According to HSE06, the (001) face of InCu5Au6 (P2/m, #10) (thickness t = 13.3 Å) has a density of states within about 0.2 eV of the Fermi energy of 0.213 states/eV per atom.